{"formula": "NaNi2O3", "sg": "P-3m1", "xc": "r2SCAN meta-GGA", "bulk elastic modulus [GPa]": 155}
{"formula": "cubic antiperovskite Ca3PN", "xc": "HSE06 hybrid DFT", "calculated minimum direct band gap [eV]": 1.61}
{"formula": "CuNiV4O12", "sg": "C2", "xc": "r²SCAN+U, with HSE06's ε∞", "total (electronic + ionic) dielectric constant": 9.2}
{"formula": "Nb3S2", "sg": "I4/mmm", "xc": "r2SCAN meta-GGA", "300 K resistivity of 8-nm-wide square nanowires from r2SCAN, corrected for spin-orbit interaction where applicable [μΩ-cm]": 35.4, "r2SCAN Drude scattering time τ of electrons at 300 K, including any SOC correction [fs]": 8.7, "phonon-limited resistivity at 77 K from the Ziman formula (r2SCAN, including any spin-orbit correction) [μΩ-cm]": 4.29, "ħω_p (r²SCAN) [eV]": 4.18, "d ln ρ_e-ph/dT at T = 300 K (r2SCAN, SOC-corrected where applicable) [% per K]": 0.373, "ρ_max/ρ_min over directions (r2SCAN, SOC-corrected where applicable)": 10.37}
{"formula": "MgZn3Se4", "sg": "I-42m", "case": "(001) surface", "xc": "r²SCAN+rVV10", "γ_surf [J m-2]": 0.69}
{"formula": "tricalcium orthophosphate", "sg": "R-3m", "xc": "HSE06, on the structure from r²SCAN", "electronic contribution to the relative permittivity at the HSE06 level": 2.93}
{"formula": "La4SiO2(041)", "sg": "Cmcm", "xc": "r2SCAN meta-GGA", "γ_surf [J m-2]": 0.84}
{"formula": "orthorhombic Y2TiO5", "sg": "Pnma", "xc": "HSE06 hybrid DFT", "electronic dielectric constant": 3.86, "frequency of the softest optical mode at the Brillouin-zone center [cm^-1]": 88, "max. Gamma-point phonon frequency (incl. LO/TO splitting) [cm^-1]": 905}
{"formula": "Cu2HgSiSe3S", "sg": "Cm", "xc": "r²SCAN+rVV10", "bulk elastic modulus [GPa]": 73}
{"formula": "Na2Ni3O6", "sg": "C2/m", "case": "temperature: 300", "xc": "r²SCAN+U", "relative weight of four-phonon processes in the scattering of heat-conducting phonons at 300 K (r2SCAN+U Boltzmann transport) [%]": 8.2, "thermal-conductivity-weighted median phonon mean free path Λ_50 at 300 K (Boltzmann transport, r2SCAN with Hubbard U) [nm]": 24.2}
{"formula": "Zr2Se2S", "sg": "C2/m", "xc": "r2SCAN meta-GGA", "heat of formation [eV/atom]": -1.67}
{"formula": "InSbS4", "sg": "P2/m", "case": "gap: HSE06, wavelength: 589, thickness: 500", "xc": "r²SCAN with independent particles and HSE06's gap, at long wavelengths", "static refractive index in the independent-particle approximation": 2.61, "long-wavelength birefringence in the independent-particle approximation": 0.155}
{"formula": "3R-copper scandium oxide", "xc": "a photodiode's simulation (drift-diffusion, with HSE06's gap and AMSET on r²SCAN's bands)", "remark": "for evenly absorbed light, since the calculation absorbs none", "bandwidth (BW) as a photodiode [GHz]": 1.14, "saturation current density J_sat [A/cm²]": 254.2}
{"formula": "MnFe2Sn3(001)", "sg": "Cmmm", "xc": "r2SCAN meta-GGA", "γ_surf [J m-2]": 1.01}
{"formula": "BiPd2O4", "sg": "P-1", "xc": "r2SCAN meta-GGA", "magnetic moment per atom [μ_B/atom]": 0.00}
{"formula": "Rh4Zn3Sb(211)", "sg": "Im-3m", "xc": "r2SCAN meta-GGA", "γ_surf [J m-2]": 1.79}
{"formula": "Ga4SnSb2Te", "sg": "I-42m", "xc": "Boltzmann equation in r²SCAN+rVV10", "fraction of the phonon thermal conductivity carried by interband tunneling at 300 K (r2SCAN BTE) [%]": 1.00, "κ_L anisotropy (max/min) at 300 K from the r²SCAN phonon BTE": 1.12, "lattice thermal conductivity along the least conductive direction at 300 K (BTE, r2SCAN) [W/mK]": 13.34, "r2SCAN Boltzmann-equation mean phonon linewidth relative to frequency at 300 K [%]": 0.70, "average lattice thermal conductivity at 300 K from the Boltzmann transport equation with r2SCAN [W/mK]": 14.38, "r²SCAN+rVV10 κ_l,avg at T = 300 K and grain size d = 20 nm [W/mK]": 2.81}
{"formula": "In2BiSb", "sg": "I-42d", "xc": "r²SCAN+rVV10", "T_vis (daylight, 10 nm thick film) [%]": 36, "plasmonic quality factor −ε_1/ε_2 at 633 nm": 0.00, "reflectivity at 633 nm [%]": 43, "633 nm reflectivity contrast between light polarizations [points]": 1}
{"formula": "BaZn2Ge2", "sg": "I4/mmm", "xc": "r2SCAN meta-GGA", "atomic volume [Å3/atom]": 21.6}
{"formula": "Pt3Au", "sg": "R-3m", "xc": "r2SCAN meta-GGA", "bulk elastic modulus [GPa]": 238}
{"formula": "BiScO4", "sg": "I41md", "xc": "r²SCAN+rVV10", "heat of formation [eV/atom]": -2.18}
{"formula": "Sc4Bi3Se", "sg": "R-3m", "xc": "r2SCAN meta-GGA", "principal plasma energy ratio ħω_p,mid/ħω_p,max": 1, "flat-surface solar absorptance [%]": 55, "T_vis (daylight, 10 nm thick film) [%]": 30, "plasmonic quality factor −ε_1/ε_2 at 633 nm": 0.00, "reflectivity at 633 nm [%]": 43, "633 nm reflectivity contrast between light polarizations [points]": 2}
{"formula": "LiVF3", "sg": "R3c", "case": "temperature: 300", "xc": "r²SCAN+U", "relative weight of four-phonon processes in the scattering of heat-conducting phonons at 300 K (r2SCAN+U Boltzmann transport) [%]": 24.6, "thermal-conductivity-weighted median phonon mean free path Λ_50 at 300 K (Boltzmann transport, r2SCAN with Hubbard U) [nm]": 11.4}
{"formula": "YAlGeO5", "sg": "Pbam", "xc": "r2SCAN meta-GGA", "mass per unit volume [g cm⁻³]": 5.27, "energy above the convex hull of competing phases [meV atom⁻¹]": -19, "atomisation energy per atom [eV/atom]": 6.24}